Computed values

Calculations on the ligand transfer O* + BBr3 → O-BBr2* + Br*, which hands Br to a top Mo atom (originally bonded to 6 O) on clean (010)-oriented α-MoO3 slab (periodic surface cell, 1.29 nm² in area) with transition-state theory on r²SCAN+rVV10 (remark: not checked against measurements; a higher saddle may lie on the way; the saddle covers only a later part of the step; the slab may be too thin) yield a common logarithm of the reaction frequency per free site in s⁻¹ at 150 °C, gas supplied at 1 Torr of -1.6, a common logarithm of the reaction frequency per free site in s⁻¹ at 250 °C, gas supplied at 1 Torr of -1.3 and a common logarithm of the reaction frequency per free site in s⁻¹ at 350 °C, gas supplied at 1 Torr of -1.0. With rev-vdW-DF2, we obtain for NO on Si-terminated CoSi2(111) with 2.7 O atoms per nm² preadsorbed (slab area 1.12 × 10⁻¹⁴ cm² per cell) (remark: this method missed its lab check on clean surfaces; the surface itself rearranges) a ΔE_ads (negative for stable adsorption) of -2.30 eV and a shift in adsorption energy vs. the clean surface (positive if weaker) of -0.56 eV. Calculations on Ce-doped monoclinic HfO2 (P21/c, 12.5% of cation sites) with the dopants successively filling adjacent cation planes perpendicular to the a axis of the polar phase (Hf28Ce4O64 supercell, zero stress) with PBEsol yield a ⟨ε^S⟩, static relative permittivity of 20.1, a lowest principal static dielectric constant at constant strain of 16.7, an intermediate principal clamped static permittivity ε^S of 20.6 and a largest principal static dielectric constant at fixed strain of 22.9. With rev-vdW-DF2//r²SCAN+rVV10, we obtain for the reaction Si-H* + BCl3 → Si-Cl* + BHCl2 on H-terminated Si0.5Ge0.5(100)-(2×1) (one H per dimer atom) (1.22 nm² of surface per supercell) (remark: not checked against measurements; one random arrangement of the alloy) a reaction energy from the separated reactants to the adsorbed products of -0.35 eV, a ΔEr for non-interacting reactants going to non-interacting products of -0.24 eV and a ΔE_des (gaseous product) of 0.12 eV. With r²SCAN-D4//PBE0-D3(BJ), we obtain for gaseous Ta(OH) (remark: spin-orbit coupling is treated only roughly) an energy of the quintet relative to the triplet of 6.7 kJ/mol and a triplet → BS singlet spin-state energy ΔE of -0.8 kJ/mol. With r²SCAN, we obtain for an O atom (bonded to 1 Ga and 3 Zn; 3.73 Å from the defect) at interstitial H (charge -1; as H on metal; nearest metals Zn at 1.7 Å, Zn at 1.8 Å, Ga at 2.5 Å, Zn at 3.1 Å and Ga at 3.3 Å) in amorphous Ga-Zn oxide (Ga:Zn = 1:1) (remark: not checked against measurements; a learned potential made the glass; usually not the lowest form at this charge; without the cell's charged background, about 0.2 eV higher per unit of positive charge; with the core hole its sign may differ) an initial-state chemical shift of the O 1s binding energy from its mean in the defect-free film of -0.19 eV and an initial-state O 1s core-level binding energy shift relative to the same atom in the defect-free structure of -0.17 eV. With scalar-relativistic PBE0, we obtain for a two-atom system of uncharged Cd and Ba in free space (lowest-energy state found, with respect to the isolated atoms) (remark: not checked against measurements) an interaction potential at an internuclear distance of 2.4 Å of 2.564 eV, an interaction potential at an internuclear distance of 2.6 Å of 1.481 eV, an interaction potential at an internuclear distance of 2.8 Å of 0.841 eV, an interaction potential at an internuclear distance of 3 Å of 0.516 eV, an interaction potential at an internuclear distance of 3.25 Å of 0.216 eV and an interaction potential at an internuclear distance of 3.5 Å of 0.013 eV. Calculations on iodoethane adsorbed on methylated amorphous SiO2 as a model for SiOCH, with 2.8 Si–CH3 nm⁻² and 1.4 OH nm⁻² (supercell area 1.45 nm², p_gas = 10 Pa) with transition-state theory on optB88-vdW//r²SCAN+rVV10 (remark: not checked against measurements; one patch of a glass that a learned potential made; the slab may have a lower form) yield a log10 of the equilibrium fractional coverage of the molecular (non-dissociated) precursor state at 250 °C, ignoring its reactions of -6.4.